crystal & space group & method & result \\
\hline
stannite Cu2ZnGeS4 & I-42m & HSE & volume 19 Å3/atom \\
ZrNb₂B₆ & P6/mmm & r²SCAN & total magnetic moment per atom 0.0 μB per atom \\